Computed values

We ran MS2 on a two-dimensional crystal of boron nitride (+2.25% equibiaxial in-plane strain) and found that its strain energy E$_s$ is 29.08 meV per atom and its average in-plane stress (tensile positive) is 7.516 N/m.
We ran PET-OMAD-S (machine-learned potential) on GaAl3As3Sb (Cm) (+4.5% shear strain between [001] and [010]) and found that its strain energy E$_s$ is 5.583 meV per atom and its shearing stress is 1.650 GPa.
We ran PET-OMat-S (machine-learned potential) on ferroelectric LiTaO3 (R3c) (+1.2% biaxial strain in the (0001) plane) and found that its strain energy E$_s$ is 2.040 meV per atom and its direction-averaged in-plane stress σ$_{ip}$ (positive for tension) is 2.476 GPa.
When trigonal Cr1 N3 Nb1 Ti1 (P$\bar{3}$m1) (uniaxial strain ε = +1.2% along [0001]) is calculated with PET-OMat-S (machine-learned potential), the strain energy E$_s$ is 0.777 meV per atom and the tension-positive uniaxial stress is 2.196 GPa.
We ran GGA-PBE on PtNi3Si4 (Pm) (+2.4% biaxial strain in the (010) plane) (remark: doubtful) and found that its strain energy E$_s$ is 9.044 meV per atom.
We ran PET-MAD-S 1.6 (machine-learned potential) on cubic Laves phase NbCo$_2$ ((110) biaxial strain, ε$_∥$ = -2.25%, ε$_⊥$ = 0) and found that its strain energy E$_s$ is 20.72 meV per atom and its direction-averaged in-plane stress σ$_{ip}$ (positive for tension) is -12.38 GPa.
We ran EAM (force field) on hexagonal Co6 Mo1 W1 (P$\bar{6}$m2) (uniaxial strain ε = -2% along [11$\bar{2}$0]) and found that its strain energy E$_s$ is -29.04 meV per atom and its tension-positive uniaxial stress is 7.487 GPa.
We ran rVV10 on trigonal Bi2 Ge1 Sb2 Se7 (P3m1) (+0.5% (0001) biaxial strain) and found that its strain energy E$_s$ is 0.356 meV per atom and its direction-averaged in-plane stress σ$_{ip}$ (positive for tension) is 0.410 GPa.